[a mean-field microkinetic model on r2SCAN+rVV10//rev-vdW-DF2 (worse than guessing on published processes)] thermal ALD of Rh on Rh(111) using Rh(EtCp)(COD) followed by H2O2, doses: 10 Pa for 2 s then 100 Pa for 10 s, with 5 s purges, cod: 1,5-cyclooctadiene (remark: this model missed its lab check; the model has no sink for the precursor's carbon, so any that stays limits growth; the slab's lower magnetic state isn't used; no growth of Rh, with solid C favoured; that may be false, as this functional puts deposition too far uphill): net areal density of Rh atoms added per cycle at 100 °C = 0.00 atoms/nm², net areal density of Rh atoms added per cycle at 200 °C = 0.00 atoms/nm²